Simulation summary

| compound | symmetry | method | remark | magnetic moment [μB per atom] |
|---|---|---|---|---|
| orthorhombic MgCs₂BrCl₃ | Pnma, No. 62 | DFT (r2SCAN) | - | 0.00 |
| SmPd2Sn | P63/mmc | DFT-PBE | 4f moments left out | 0.00 |
| trigonal PbAg₂S₂ | P3̄m1, No. 164 | DFT (r2SCAN) | - | 0.00 |
| Np12Ir7 | R-3 | DFT (r2SCAN) | - | 2.61 |
| tetragonal Al₂SiS | I4̄2d, No. 122 | DFT (r2SCAN) | - | 0.00 |
| monoclinic GaBaGe₅ | C2, No. 5 | DFT-PBEsol | - | 0.00 |
| tetragonal Fe₂Mn₅S₈ | P4̄, No. 81 | r2SCAN+rVV10 | - | 0.33 |
| tetragonal MnK₄AsCl₃ | P4/nmm, No. 129 | DFT-PBE | - | 0.22 |